Computed values

| formula | system | method | remark | result |
|---|---|---|---|---|
| distorted form of the adsorbate-free c-TaN(100) surface | surface Ta atom (bonded to 5 N, and to Cl of the adsorbate; 0.7 Å below the adsorbate-free surface's top heavy atom; one of 2 alike) beside intact adsorbed TiCl4, coverage 0.65 per nm² | RPBE ΔSCF on r2SCAN+rVV10 geometries | its lab check passed, but had no case like this; the thin slab distorts; the surface is metastable, as it has a lower form; the slab is probably too thin, so it may be 0.4 eV off; its calibration, in a metal, may not carry over | EB(Ta 4f7/2) (EF = 0, calibrated to one experimental line) 23.95 eV |
| amorphous Ta2O5 with 4.7 OH per nm² | surface Ta atom (bonded to 5 O, and to Br of the adsorbate; 1.9 Å below the adsorbate-free surface's top heavy atom) beside reacted HBr (split into Br (on Ta) and H (on O)), coverage 0.79 per nm² | r2SCAN ΔSCF on r2SCAN+rVV10 geometries | its lab check passed, but had no case like this; one small patch, and a learned potential made the glass; the surface is metastable, as it has a lower form; its calibration, in a metal, may not carry over; other products may be lower; less sure for a transition metal in a compound | Ta 4f7/2 binding energy (referenced to the vacuum level of the adsorbate-free surface, calibrated to one measured line) 31.07 eV |
| bare Ta(110) | surface Ta atom (bonded to 10 Ta, and to O of the adsorbate; 0.1 Å above the adsorbate-free surface's top heavy atom; one of 3 alike) beside reacted CO2 (split into CO (on Ta) and O (on Ta)), coverage 0.81 per nm² | r2SCAN ΔSCF on r2SCAN+rVV10 geometries | other products may be lower | EB(Ta 4f7/2) (EF = 0, calibrated to one experimental line) 22.24 eV; Ta 4f7/2 core-level shift with respect to the substrate line 0.67 eV; Ta 4f7/2 initial-state shift vs. the substrate line 0.75 eV; Ta 4f7/2 core-level shift from the substrate line (final-state part only) -0.08 eV |